Calculated properties

PBEsol gives CaCo2Pb2 in I4/mmm a formation energy of 0.13 eV per atom.
RPA@r2SCAN gives PdV5 in #123 a formation energy of -0.11 eV per atom.
PET-OMat-S (machine-learned potential) predicts that Al3B3N4P2 in #156 (remark: doubtful: it includes the strain energy of another functional's geometry) has a formation energy of -0.56 eV per atom.
vdW-DF predicts that SnNiSe3 in #12 (remark: doubtful: it includes the strain energy of another functional's geometry) has a formation energy of -0.12 eV per atom.